Crystal  Space group  Case  Method  Remark  Result
Si(100)-(2×1), with one OH and one H on each dimer, and every OH on the same side of the row  -  reaction Si-H* + aniline → Si-NHPh* + H2, 1.18 nm² cell  HSE06-D3(BJ)//r2SCAN+rVV10  r2SCAN+rVV10 missed its lab check on barriers  activation barrier from the adsorbed state 1.85 eV; ETS relative to the separated reactants 1.01 eV
Sr2TiO4 in the Ruddlesden-Popper structure with lanthanum on strontium sites and scandium on titanium sites (1 La and 1 Sc in 4 formula units)  -  lowest arrangement found, stress-free, space group P1, the ideal Ruddlesden-Popper cell's axes a ≤ b  DFT (PBEsol)  the same calculation in r2SCAN+rVV10 missed its lab check; the cell is polar, so this may be a frozen ferroelectric's response  soft-mode frequency ωs in the a direction 67 cm-1; b-axis soft-mode frequency 65 cm-1; frequency of the soft mode polarized along c 210 cm-1; Δε_soft/ε_ion along a 0.16; fraction of the b-axis ionic permittivity due to the soft mode 0.22; fractional soft-mode contribution to ε_ion along c 0.17
fluorinated monoclinic HfO2(-111), with 18.3 F per nm²  -  one impact of a neutral 35 eV Ar atom, incident along the normal, aimed at a point 0.1 Å from the highest Hf atom, on a line that passes 0.54 Å from F 1.8 Å above the top and 0.10 Å from Hf at the top, slab at 0 K, depths below the host's highest atom, negative above it  r2SCAN molecular dynamics  one trajectory, not a mean  instantaneous penetration depth of the projectile at 1 fs -4.95 Å; instantaneous penetration depth of the projectile at 6 fs -4.30 Å; instantaneous penetration depth of the projectile at 11 fs -3.65 Å; instantaneous penetration depth of the projectile at 16.5 fs -3.01 Å; instantaneous penetration depth of the projectile at 19.1 fs -2.77 Å; instantaneous penetration depth of the projectile at 24.9 fs -2.38 Å
CF2 adsorbed on OH-terminated amorphous InGaZnO4 (6.9 OH nm⁻²)  -  coverage 0.86 per nm², intact  ωB97M-V//r2SCAN+rVV10  not checked against measurements; one small patch, and a learned potential made the glass; the surface is metastable, as it has a lower form; a bond of the surface opens  adsorption energy E_ads (negative = exothermic) -2.38 eV
(0001) surface of β-Si3N4 with NH2 and NH coverages of 6.0 and 6.0 nm⁻²  -  surface N atom (bonded to 2 H and Si, and to Al of the adsorbate; donating an H bond to N; level with the adsorbate-free surface's top heavy atom; one of 2 alike) beside the adsorbed product of the step N-AlEt2* + NH3 → N-AlEt(NH2)* + C2H6 (earlier: AlEt3 monomer binds at N-H and loses Et as C2H6), coverage 0.67 per nm²  PBEsol ΔSCF on r2SCAN+rVV10 geometries  its lab check passed, but had no case like this; the product may have lower forms  binding energy Eb of the nitrogen 1s level with respect to the vacuum level of the surface without adsorbates (calibrated to one measured line) 402.78 eV; N 1s binding energy shift relative to the substrate peak 2.22 eV
InEt3 adsorbed on bare Cu(111)  -  coverage 0.67 per nm², reacted: split into InC4H10 (on Cu) and C2H5 (on Cu), 1 In-C bond opened  rev-vdW-DF2  the same calculation in r2SCAN+rVV10 missed its lab check; other products may be lower  reactive chemisorption energy, gas-phase reference (negative = exothermic) -1.57 eV
amorphous In-Ga-Zn oxide (In:Ga:Zn = 1:1:2)  -  O atom (bonded to 2 In and 1 Zn; 3.66 Å from the defect) at interstitial H (charge -1; as a hydroxyl; nearest metals Ga at 2.5 Å, In at 2.7 Å, Ga at 2.8 Å, In at 3.0 Å and Zn at 3.1 Å)  DFT (r2SCAN)  such values missed their lab check; a learned potential made the glass; the structure isn't a minimum in HSE06; metals trap two of the electrons, and in HSE06 such forms are almost never as stable as charge +1; includes a lasting rearrangement of the glass  ¹⁷O C_Q 4.47 MHz; quadrupolar asymmetry 0.54
gas-phase dissociative ionization e⁻ + GaMe(NEt2) → GaMe + NEt2⁺ (rearranged) + 2 e⁻  -  -  ωB97M-V//ωB97X-D3(BJ)  not checked against measurements  0 K thermochemical threshold energy 6.52 eV
Y single atom on freestanding 1H-MoS2 (monolayer) with a 21.8° tilt grain boundary of 5-7 dislocation cores and Mo-Mo bonds  -  -  RPBE on r2SCAN+rVV10 geometries  the same calculation in r2SCAN+rVV10 missed its lab check  E_bind at the most favourable binding site, free-atom reference, positive when bound 5.44 eV; transition-state energy for penetration relative to the free atom -1.11 eV; energy at the most stable site relative to an adatom on the pristine sheet -3.64 eV; energy relative to an adatom on the pristine sheet at the transition state for passing through 0.68 eV
gas-phase reaction [AlMe2Et]2 → 2 AlMe2Et  -  -  a collision-limit estimate on CCSD(T)//PBE0-D3(BJ)  not checked against measurements  log10 of an upper bound on the high-pressure rate constant in s⁻¹ at 200 °C 12.7
amorphous TiO2 surface bearing 4.1 OH groups per nm²  -  MoCl5 adsorbed on a full inhibitor layer of acetic acid (bound by AcOH + OH* → C2H3O2* + H2O; 4.1 per nm²), 1.46 nm² cell  transition-state theory on r2SCAN+rVV10  not checked against measurements; one patch of a glass that a learned potential made; with estimated vibrations  Arrhenius activation energy Ea,des for desorption of the intact molecule, T = 400 °C 1.01 eV; log10 of the pre-exponential for desorption of the adsorbed molecule without reaction, in s⁻¹, at 400 °C 18.3; log10(k_des/s⁻¹) for molecular desorption at 250 °C 8.6; log10(k_des/s⁻¹) for molecular desorption at 400 °C 10.8; log10(k_des/s⁻¹) for molecular desorption at 550 °C 12.2
gas-phase reaction Sb(NMe2)3 → SbH(NMe2)2 + MeN=CH2  -  -  ωB97M-V//PBE0-D3(BJ)  not checked against measurements  Δ‡H at 298 K (one step) 254.2 kJ/mol; one-step free-energy barrier, ΔG‡, at T = 298 K and p = 1 bar 254 kJ/mol; one-step free-energy barrier, ΔG‡, at T = 500 K and p = 1 bar 253 kJ/mol; one-step free-energy barrier, ΔG‡, at T = 700 K and p = 1 bar 253 kJ/mol
freestanding ZrO2 membrane with (100) faces and 6 cation layers, derived from the polar oIII polymorph (Pca2_1)  -  polar axis c, with 2 × (O replaced by NH) on each face per 26 Å² cell  HSE06 on r2SCAN+rVV10 geometries  not checked against measurements; sensitive to the arrangement of H; the k-mesh can miss a band edge  depth of the bulk conduction band minimum below the mean vacuum level of the two faces 1.08 eV
orthorhombic TiSi2 (titanium silicide)  Cmcm  O substituting for Ti in an off-center position  RPBE + defect scattering theory  not checked against measurements  direction-averaged residual resistivity per atomic percent in the dilute limit 124 μΩ cm per at.%
gaseous toluene  -  C atom (bonded to 3 H and C), isolated molecule  PBEsol ΔSCF on r2SCAN+rVV10 geometries  -  vacuum-referenced C 1s core-level binding energy calibrated against one experimental peak 290.68 eV; carbon 1s core-electron binding energy shift (ΔCEBE) from C bonded to 4 H in gaseous CH4 -0.16 eV
tetragonal Ti-Al compound TiAl  P4/mmm  S_i migration, in the fastest direction, along [001], under 1 bar each of H2S and H2, as if the solution stayed dilute and no compound formed  PBEsol + harmonic transition-state theory on rescaled r2SCAN geometries and vibrations  not checked against measurements; run without spin, though r2SCAN would give the crystal moments  log10 permeability in atoms/(m·s) at 100 °C -9.5; log10 permeability in atoms/(m·s) at 400 °C 3.8; log10 permeability in atoms/(m·s) at 800 °C 10.1
diffusion of the Sc vacancy along the coincidence interface of Al3Sc(111) with Ta-terminated WC-type TaN(0001)  -  matched at 1:4 surface cells, rotated by 0°, TaN strained by -1.6% and -1.6%  DFT (PBEsol)  the same calculation in r2SCAN missed its lab check; an idealized interface  defect segregation energy with respect to bulk Al3Sc (negative = bound) 0.20 eV
zinc blende ZnO with Cd on 25% of the cation sites  -  stress-free, one quasi-random Zn36Cd12O48 cell  HSE06 on r2SCAN+rVV10 geometries  not checked against measurements  highest occupied level relative to that of the wurtzite phase, aligned at the anions 0.00 eV; CBM relative to wurtzite CBM (aligned at the anions) -0.12 eV
an isolated pair of neutral He and Al atoms  -  lowest electronic state found, spin-unrestricted  scalar-relativistic r2SCAN  -  ⟨S²⟩ value at R = 0.25 Å 3.75; ⟨S²⟩ value at R = 0.3 Å 3.75; ⟨S²⟩ value at R = 0.35 Å 3.75; ⟨S²⟩ value at R = 0.4 Å 3.75; ⟨S²⟩ value at R = 0.45 Å 0.77; ⟨S²⟩ value at R = 0.5 Å 0.77
asymmetric Σ3 (771)/(113) [1-10] tilt boundary in diamond-cubic germanium  -  -  DFT (r2SCAN)  not checked against measurements  energy per unit area to cleave the defect-free crystal along the boundary planes 2.61 J m⁻²
gas-phase reaction Al(CH3CH(CH3)O)(CH3)2 + Si(NH2)4 → Al(CH3)2(NH2) + Si(NH2)3(OCH(CH3)2)  -  second reactant: a molecular model of an amino group; surface modeled: silicon nitride  ωB97X-D3(BJ)  the pair has a much lower bound form, so the molecule may stay on the site instead  ΔS_rxn at 298 K and 1 bar 2.9 J/(mol K); zero-point energy difference (products minus reactants) -1.5 kJ/mol
CH3CHCHCH2_ads on iridium (211)  -  -  RPBE//rev-vdW-DF2  the same calculation in rev-vdW-DF2 missed its lab check  formation energy ΔEf with respect to gaseous CH4 and H2 2.66 eV
isolated neutral O–Cl atom pair  -  lowest electronic state found, positive if the Cl end is positive  scalar-relativistic r2SCAN  -  electric dipole moment μ(r = 0.35 Å) 1.14 D; electric dipole moment μ(r = 0.4 Å) 0.77 D; electric dipole moment μ(r = 0.45 Å) -0.24 D; electric dipole moment μ(r = 0.5 Å) -2.04 D; electric dipole moment μ(r = 0.6 Å) -2.40 D; electric dipole moment μ(r = 0.7 Å) -2.67 D
amorphous SiO2 with 4.1 OH per nm²  -  reaction O-H* + Hf(MeCp)2Me2 → O-Hf(MeCp)2Me* + CH4 (Hf(MeCp)2Me2 = dimethylbis(methylcyclopentadienyl)hafnium) at a full inhibitor layer of bis(dimethylamino)dimethylsilane (bound by SiMe2(NMe2)2 + H* → SiC4H12N* + C2H7N; 2.1 per nm²), less one molecule per cell,, 1.45 nm² cell, gas at 10 Pa  transition-state theory on HSE06-D3(BJ)//r2SCAN+rVV10  not checked against measurements; one patch of a glass that a learned potential made; the reference layer relaxed to a lower form; the slab has a lower form; with estimated vibrations  base-10 logarithm of the per-site net rate in s⁻¹ at 150 °C, assuming no competing reactions -2.1; base-10 logarithm of the per-site net rate in s⁻¹ at 250 °C, assuming no competing reactions -2.2; base-10 logarithm of the per-site net rate in s⁻¹ at 350 °C, assuming no competing reactions -2.2